Compound & Space group & Case & Functional & Result \\
\hline
BaPt$_4$Al intermetallic & No. 216 & - & LDA (VWN) & electronic density of states near the Fermi level (within about 0.2 eV) 0.322 states/eV per atom \\
LaCo$_2$Ga$_2$B (lanthanum cobalt gallium boride) & No. 123 & +1.12% shear strain between [100] and [001] & HSE & electronic density of states near the Fermi level (within about 0.2 eV) 0.269 states/eV per atom; spin polarisation of the electronic states near the Fermi level 61.95 %; maximum site-projected spin moment 1.397 Bohr magnetons; strain energy per atom 0.506 meV/atom; shear stress σ$_s$ 0.945 GPa \\